First-principles data

| Compound | Symmetry | Functional | B0 [GPa] |
|---|---|---|---|
| hexagonal YZn5 | No. 191 | r2SCAN meta-GGA | 92 |
| Sr4Mg3Al5 | P63/mmc | r2SCAN+rVV10 | 39 |
| PbCd2Cl6 | P-31m | r2SCAN meta-GGA | 38 |
| orthorhombic CaHf4N6 | No. 63 | r2SCAN meta-GGA | 196 |
| enargite-type Cu3S4Sb | - | r2SCAN+rVV10 | 80 |
| tetragonal IrSi3Y | No. 107 | r2SCAN meta-GGA | 139 |
| Ba2RuO3 | Immm | r2SCAN meta-GGA | 97 |
| trigonal Fe5Si | No. 164 | r2SCAN meta-GGA | 175 |
| rhombohedral Bi3InTe4 | No. 166 | r2SCAN+rVV10 | 34 |
| Ag4Cd8Pb | I4/mmm | r2SCAN meta-GGA | 71 |
| orthorhombic Ag2SSe2Si | No. 36 | r2SCAN+rVV10 | 54 |
| L10 CoPt | - | r2SCAN meta-GGA | 230 |